DFT results

According to PET-OMat-S (machine-learned potential), FeNi5 (P-6m2) (remark: without LO-TO splitting) has a highest zone-center phonon frequency of 296 cm-1.
According to rVV10, aluminum trichloride (R-3, No. 148) (at 4.5 GPa) (remark: without LO-TO splitting) has a highest zone-center phonon frequency of 439 cm-1.
At the DFT (PBEsol) level, the scandium thallium indium chloride ScTl2InCl6 (R3, No. 146) (-1.5% uniaxial strain along [1-100]) (remark: without LO-TO splitting) shows a highest zone-center phonon frequency of 269 cm-1.
According to DFT (PBEsol), the Ta-Ru-Al compound TaRu4Al3 (Pmmm, No. 47) (remark: without LO-TO splitting) has a highest zone-center phonon frequency of 345 cm-1.